Simulation summary

rhombohedral Ag3CuBr8 (R-3m, rhombohedral), at 1 GPa by DFT (LDA) -> density of states within about 0.4 eV of the Fermi level 0.769 states/eV per atom
Cd4SnS4Te (R3m) by rVV10 (remark: doubtful: it includes the strain energy of another functional's geometry) -> energy of formation -0.52 eV per atom
rhombohedral Fe4CoAl2 (R-3m, rhombohedral) by DFT (LDA) -> volume 10.8 Å³ per atom
trigonal Mg2Ga2O2Se3 (P-3m1, trigonal) by rev-vdW-DF2 -> shear modulus (Hill average) 18.92 GPa, Young's modulus (Hill average) 49.23 GPa, elastic constant C11 94.49 GPa, elastic constant C12 49.96 GPa, elastic constant C13 13.96 GPa, elastic constant C33 55.07 GPa